At the r²SCAN level, the (112̄1) face of ruthenium monoboride in P6₃/mmc, No. 194 shows a surface energy of 2.76 J/m2.

At the r²SCAN level, the (111) surface of CePt3 in Pm-3m shows a surface energy of 1.44 J/m2.